Computed values

At the r2SCAN+SOC level, the (110) surface of Y2PtAg (P4/mmm) (7.4 Å film) shows a surface formation energy of 1.07 J/m^2.

According to r²SCAN, the (110) surface of ScHfCu (I4mm) (11.1 Å film) has a surface formation energy of 1.45 J/m^2.

According to r²SCAN, the (001) facet of AuTe4Y5 (I4/m) (6.1 Å thin film) has a surface formation energy of 0.54 J/m^2.

According to SevenNet-0 (machine-learned potential), the (110) facet of CoGeMnTi (F-43m) (6.1 Å thin film) has a surface formation energy of 1.45 J/m^2.

At the r²SCAN level, the (100) facet of Al2As3In (Pmn21) (6.2 Å thin film) shows a surface formation energy of 0.78 J/m^2.

According to HISS, the (10-10) surface of BaRhPt2Ga4 (R-3m) (3.7 Å film) (remark: doubtful: it includes the strain energy of another functional's geometry) has a surface formation energy of 1.17 J/m^2.

According to r²SCAN, the (110) facet of AsBa2 (Fm-3m) (10.9 Å thin film) has a surface formation energy of 0.47 J/m^2.

At the r²SCAN level, the (110) facet of CuLaMgZn (F-43m) (9.7 Å thin film) shows a surface formation energy of 0.97 J/m^2.

At the r2SCAN+rVV10 level, the (110) facet of FeGeRuTi (F-43m) (10.4 Å thin film) (remark: doubtful: the cells may be in different spin or electronic states, so their differences needn't come from the stated change) shows a surface formation energy of 2.80 J/m^2.

At the HSE level, the (10-10) facet of AgAlGa3 (P63mc) (10.2 Å thin film) (remark: doubtful: it includes the strain energy of another functional's geometry) shows a surface formation energy of 0.66 J/m^2.

According to GGA-PBEsol, the (110) facet of InLaMgZn (F-43m) (10.2 Å thin film) has a surface formation energy of 0.88 J/m^2.

According to HSE, the (101) facet of Ni4Sc5Zn (P4/mmm) (12.4 Å thin film) (remark: doubtful: it includes the strain energy of another functional's geometry) has a surface formation energy of 1.78 J/m^2.